Calculated properties

MACE-MPA-0 (machine-learned potential) predicts that Ta₂InScO₈ (space group Cm) (remark: doubtful: the cell and its end members may not have kept one structure) has a ScTaO₄–InTaO₄ mixing energy (Cmc21 endmembers as reference) of 15.24 meV/atom.